Calculated properties

crystal & space group & functional & remark & energy relative to the 1T phase [meV atom⁻¹] \\
\hline
NbSe$_{2}$ & Pa-3, No. 205 & MACE-MPA-0 (machine-learned potential) & doubtful: it includes the strain energy of another functional's geometry & 411.7 \\
TiTe2 & P63/mmc & RPA@r²SCAN & - & 100.5 \\
PdSe$_{2}$ & P6$_{3}$/mmc, No. 194 & LDA (VWN) & doubtful: it includes the strain energy of another functional's geometry & 278.1 \\
S$_{2}$V & Pa-3, No. 205 & r²SCAN+D3(BJ) & doubtful: a missing or small moment may come from starting with too little spin, or none & 27.57 \\
SiTe$_{2}$ & P6$_{3}$/mmc, No. 194 & PET-OMat-S (machine-learned potential) & doubtful: it includes the strain energy of another functional's geometry & 208.3 \\
PtTe$_{2}$ & Pa-3, No. 205 & MACE-MPA-0 (machine-learned potential) & doubtful: it includes the strain energy of another functional's geometry & 136.3 \\
TaTe$_{2}$ & Pa-3, No. 205 & GGA-PBEsol & doubtful: it includes the strain energy of another functional's geometry & 389.0 \\
CrS$_{2}$ & I-42d, No. 122 & SevenNet-l3i5 (machine-learned potential) & doubtful: it includes the strain energy of another functional's geometry & 181.8 \\